ordered Ca3Sn0.5Si0.25Ge0.25O (Pmm2) / DFT-PBEsol / alloy formation enthalpy from the Pmma parent compounds Ca6SnGeO2 and Ca6SnSiO2: -0.001 meV atom⁻¹